{"compound": "SiO2 on the polar faces of 4H-SiC (model 4)", "system": "C atom (bonded to 4 Si at 1.87 to 1.92 Å; 0.7 Å into the 4H-SiC from the interface at the C face (000-1) of 4H-SiC) in a stack", "method": "HSE06", "remark": "one small model of the interface", "net charge on C from ground-state IAO population analysis [e]": -1.10}
{"compound": "ZnInGaO4", "space_group": "R3m", "system": "Cr on In's site, ordered model, neutral, 3 unpaired electrons, 1e20 defects/cm³, averaged over directions", "method": "HSE06 (partly with r²SCAN force constants) + T-matrix and Boltzmann transport", "remark": "the same calculation in r2SCAN missed its lab check; leaves out scattering by the defect's spin or reorientation; the real, disordered material conducts heat much less well", "lattice thermal conductivity κL at 300 K in the mass-only approximation for defect scattering [W/(m K)]": 24.3, "lattice thermal conductivity κL at 300 K including only the force-constant perturbation of the defect [W/(m K)]": 24.7}
{"compound": "(101)-oriented α-cristobalite SiO2 with surface concentrations of 2.4 × 10¹⁴ OSi(CH3)3/cm² and 2.4 × 10¹⁴ OH/cm²", "system": "O atom (in C5H8O2; bonded to H and C; donating an H bond to O) of reacted acetylacetone (enol) (turned into C6H11O2 (with CH3 from the slab, on Si)), adsorbed at a surface density of 0.61 × 10¹⁴ per cm²", "method": "HSE06 ΔSCF on r²SCAN+rVV10 geometries", "remark": "not checked against measurements; one of several forms of this termination; other products may be lower", "core-level O 1s binding-energy shift (relative to O bonded to H and C in gaseous Hacac) [eV]": -1.47}
{"compound": "CoSi2", "space_group": "No. 225", "system": "substitutional Mn impurity at the Co site", "method": "RPBE + defect scattering theory", "remark": "not checked against measurements; the functionals differ widely", "Δρ0/c in the dilute limit [μΩ cm per at.%]": 4.94}